Computed values

DFT (r2SCAN) run on Mn11Ge8 (space group Pnma), (100) surface finished: E_surf = 1.24 J/m2
r²SCAN+rVV10 run on Na2ZnSe2(110) slab (space group Ibam) finished: E_surf = 0.48 J/m2
DFT (r2SCAN) run on Pb7CuTi15NbO40(110) slab (space group Cm) finished: E_surf = 0.65 J/m2
r²SCAN+rVV10 run on Ag8Hg3RhSn4Te8Se8(100) slab (space group C2) (remark: perhaps lowered by a distortion) finished: E_surf = 0.37 J/m2
DFT (r2SCAN) run on Ti3Ru5B2(110) slab (space group P4/mbm) finished: E_surf = 2.77 J/m2
DFT (r2SCAN) run on Ac5Ni6Rh4B10C5(114) slab (space group I4/mmm), NSP calculation finished: E_surf = 1.38 J/m2
DFT (r2SCAN) run on GaAlO3 (space group R3c), (10-14) surface (remark: may be polar) finished: E_surf = 1.99 J/m2
DFT (r2SCAN) run on Sr5Pt2Zn5(10-2) slab (space group C2/m) finished: E_surf = 0.60 J/m2
DFT (r2SCAN) run on Sc2Co3Ga (space group R-3m), (11-23) surface finished: E_surf = 1.92 J/m2
DFT (r2SCAN) run on Ta (tantalum metal) (space group Im-3m), (110) face finished: E_surf = 2.57 J/m2 [measured: Ta (Im-3m): mean surface energy = 2.5 J/m² (solid at melting point)]
DFT (r2SCAN) run on Sc4Mo12N21(0001) slab (space group P-62m) finished: E_surf = 2.02 J/m2
DFT (r2SCAN) run on Sr3Ir8Ge7Si (space group P4mm), (001) surface finished: E_surf = 0.44 J/m2
DFT (r2SCAN) run on Nd2Ge2O7 (neodymium pyrogermanate) (space group Fd-3m), (111) face (remark: may be polar) finished: E_surf = 1.40 J/m2
DFT (r2SCAN) run on Bi8In3RuTa3WO28(011) slab (space group P1) (remark: may be polar) finished: E_surf = 0.84 J/m2
DFT (r2SCAN) run on SrLa2Co2ThO8 (space group P4/nbm), (113) surface finished: E_surf = 0.81 J/m2
DFT (r2SCAN) run on Sr2MgSe2F2(110) slab (space group I4/mmm) (remark: may be polar) finished: E_surf = 0.78 J/m2
DFT (r2SCAN) run on Ca2GeO4 (calcium orthogermanate) (space group Pbam), (101) face finished: E_surf = 0.76 J/m2
DFT (r2SCAN) run on Cr2Si(211) slab (space group I4/mcm) finished: E_surf = 1.75 J/m2
DFT (r2SCAN) run on MnFeSi(012) slab (space group Pnma) finished: E_surf = 2.08 J/m2
DFT (r2SCAN) run on VWMnFe3Al2(01-15) slab (space group R3m), NSP calculation finished: E_surf = 3.58 J/m2
DFT (r2SCAN) run on ScHfCo6B4(120) slab (space group Pmmm) finished: E_surf = 2.74 J/m2
r²SCAN+rVV10 run on MgAl2GeSb4(211) slab (space group I-42m) finished: E_surf = 0.73 J/m2
DFT (r2SCAN) run on Ti3Ta2Re4Pd(110) slab (space group P4/mmm) finished: E_surf = 2.99 J/m2
DFT (r2SCAN) run on Zn4V2O9 (space group P21), (001) surface finished: E_surf = 0.96 J/m2